Calculated properties

saddle point for the gas-phase IrCl(CO)3 + Al(C2H5)3 → Ir(C2H5)(CO)3 + Al(C2H5)2Cl ligand-exchange reaction, S = 0 pathway
functional: ωB97X-D3(BJ)
Ir-Cl distance (breaking bond): 2.47 Å
Ir-Cl Mayer bond order (breaking bond): 0.46
Al-C distance (breaking bond): 2.19 Å
Al-C Mayer bond order (breaking bond): 0.68
Ir-C distance (forming bond): 2.35 Å
Ir-C Mayer bond order (forming bond): 0.32

HfZrO4 (P-1), Mn replacing Hf, atomically ordered alloy, each species in equilibrium with its pure elemental phase
functional: r²SCAN with HSE06 band edges
remark: not checked against measurements
formation energy with Fermi level in mid gap: 6.19 eV
most stable charge with Fermi level in mid gap: -1 e

amorphous indium gallium zinc oxide with an atomic ratio of In:Ga:Zn = 2:3:1, Ga atom (bonded to 4 O at 1.80 to 1.93 Å), quenched structure 6, no defects
functional: DFT (r2SCAN)
remark: such values missed their lab check; a learned potential made the glass
quadrupole coupling C_Q of ⁷¹Ga: 29.0 MHz
field-gradient asymmetry η: 0.48

β-Si3N4(0001) covered with NH2 (6.0 nm⁻²) and NH (6.0 nm⁻²), band of the symmetric N-H stretch of weakly hydrogen-bonded NH2 bonded to Si (one mode per cell) at the reacting site before the step N-H* + SiHCl3 → N-SiHCl2* + HCl, A_cell = 1.5 nm²
functional: r²SCAN+rVV10
remark: not checked against measurements
infrared intensity (per cell, field normal to the surface): 0.0 km/mol

CH3OH(ads) → CH2OH(ads) + H(ads) on Mo(321) at a F precoverage of 10.8 nm⁻², lateral cell area: 1.11 nm²
functional: optB88-vdW//rev-vdW-DF2
remark: the same calculation in rev-vdW-DF2 missed its lab check on clean surfaces' barriers
activation barrier from the adsorbed reactant: 1.20 eV
reverse activation barrier from the separately adsorbed products: 0.50 eV
energy of the transition state relative to the gas-phase reactant: 0.49 eV
energy of the transition state less that on the clean surface, both relative to the gas: 0.79 eV

ZnTe (F-43m) with Li on 3.12% of the Zn sites (5.6×10²⁰ cm⁻³), periodic array of neutral dopants, at the undoped r2SCAN+rVV10 lattice, no spin-orbit coupling
functional: DFT (r2SCAN)
remark: the same calculation in HSE06 missed its lab check
rise of the absorption edge (undoped host with as many holes in rigid bands): 0.290 eV
optical effective mass (undoped host with as many holes in rigid bands): 0.522 m_e
unscreened plasma energy (undoped host with as many holes in rigid bands): 1.21 eV

Mg-doped Ge (Fd-3m, 6.8×10²⁰ cm⁻³, 1.56 at.% substitutional Mg), periodically doped with neutral impurities, r2SCAN cell parameters from before doping, excluding SOC, CB edge read at the L point
functional: TASK on r²SCAN geometries
remark: not checked against measurements; the band is ill-defined at some k-points
spectral weight kept by the unfolded band (at the Fermi surface): 61 %
share of the band on Mg (at the Fermi surface): 2.2 %
share of the band on the replaced atom before doping (at the Fermi surface): 1.6 %

monoclinic ZrO2 (P21/c), Sc on Zr's site next to a vacancy of O, charge +2, spin 1/2, on the O site with 3 Zr at a mean 2.09 Å, about C1 symmetry, nucleus: O with 3 Zr at 2.05 to 2.22 Å, 2.59 Å from the atom with the most spin
functional: PBEsol on HSE06 geometries
isotropic ¹⁷O hyperfine coupling a: -11.2 MHz
axial ¹⁷O hyperfine coupling b (A∥ = a + 2b): -18.6 MHz
quadrupole coupling eQVzz/h of ¹⁷O: -2.07 MHz
net spin on the atom (in its Voronoi cell): 0.120 electrons

bare GaN (10-10) substrate, Cl atom (bonded to 2 Ga of the surface) of reacted Si2Cl6 (split into Cl4Si2 (on Ga and N) and 2 × Cl (on Ga)), θ = 1.01 nm⁻²
functional: PBEsol ΔSCF on r²SCAN+rVV10 geometries
remark: its lab check passed, but had no case like this; other products may be lower
core-level Cl 2p3/2 binding energy (from the vacuum level of the adsorbate-free surface, calibrated to one measured line): 204.03 eV

wurtzite AlN (P6_3mc), Au replacing Al, charge +1, spin 3/2, about C3v symmetry, nucleus: Au with 4 N at 2.11 to 2.12 Å, part of the defect and with the most spin
functional: PBEsol on HSE06 geometries
net spin on the atom (in its Voronoi cell): 0.798 electrons

perovskite BaTiO3 with 4 Ba replaced by Bi and 4 Ti by Sc in a supercell of 8 formula units, one SQS, stress-free, space group Cc
functional: r²SCAN+rVV10
remark: not checked against measurements
mean bond length of Ba: 2.857 Å
shortest bond of Ba: 2.672 Å
effective coordination number of Ba: 10.8
largest displacement of Ba from its ideal site: 0.19 Å
mean bond length of Bi: 2.328 Å
shortest bond of Bi: 2.219 Å

gaseous SiH2I2, name: diiodosilane
functional: binary-encounter-Bethe (BEB) theory on G0W0 levels//ωB97X-D3(BJ)
remark: not checked against measurements
total electron-impact ionization cross section at 70 eV: 14.8 Å²
total electron-impact ionization cross section at 100 eV: 13.4 Å²
total electron-impact ionization cross section at 200 eV: 9.66 Å²
total electron-impact ionization cross section at 500 eV: 5.25 Å²
total electron-impact ionization cross section at 1000 eV: 3.08 Å²

bare Pd(111), C atom (in CH3; bonded to 3 H, and to Pd of the surface; one of 2 alike) of reacted InMe3 (split into CH3In (on Pd) and 2 × CH3 (on Pd)), coverage 0.95 per nm²
functional: r²SCAN+rVV10
remark: other products may be lower
bond length C-H: 1.09 Å
bond length C-Pd (to the surface): 2.03 Å
height above the adsorbate-free surface's top heavy atom: 2.2 Å

clean Ru(0001) surface, band of the C-H stretch of CH2 bonded to C and three Ru (the higher in wavenumber of 2 such; one mode per cell) at the reacting site after the step ZnEt* → Zn* + Et* (earlier: ZnEt2 dissociates at its bond to Et), A_cell = 1.0 nm²
functional: DFT (PBEsol)
remark: not checked against measurements; the product may have lower forms
infrared intensity (per cell, field normal to the surface): 0.2 km/mol

alpha-Al2O3 (R-3c), Ge on Al's site next to Zr on Al's site, charge -1, spin 1/2, about C3 symmetry, nucleus: O with 3 Al at 1.82 to 1.92 Å and 1 Ge at 2.00 Å, 2.0 Å from the atom with the most spin, mean of 3 alike
functional: hybrid DFT (HSE06)
principal ¹⁷O hyperfine value (smallest in size): -41.1 MHz
principal ¹⁷O hyperfine value (middle in size): -41.6 MHz
principal ¹⁷O hyperfine value (largest in size): -73.8 MHz
core-polarization part of the isotropic ¹⁷O hyperfine coupling: 7.56 MHz

wurtzite Al0.67Sc0.33N(0001) capacitor with short-circuited Mo(110) electrodes, 8 cation planes thick, ordered alloy with zigzag chains of the rarer cation, at -2% biaxial strain, bcc Mo strained to fit the film, abrupt single-domain model
functional: TASK on r²SCAN+rVV10 geometries
remark: the same calculation in HSE06 missed its lab check; the electrode is strained by up to 6.3%
electron barrier (interface that the polarization points away from): 1.45 eV
electron barrier (interface that the polarization points toward): 2.14 eV
hole barrier (interface that the polarization points away from): 2.82 eV
hole barrier (interface that the polarization points toward): 2.13 eV